Ba2 S3 Se1 Te2 in Fmm2 / PET-OMAD-S (machine-learned potential) / Debye temperature derived from elastic moduli: 193.3 K
Hf2 O8 Si1 Sn1 in Cmm2 / BEEF-vdW / Debye temperature derived from elastic moduli: 561.4 K
Al1 Cd1 S1 Sb1 in R3m / r2SCAN / Debye temperature derived from elastic moduli: 262.2 K
Mg2LaNbO6 in R3 / PBEsol / Debye temperature derived from elastic moduli: 494.7 K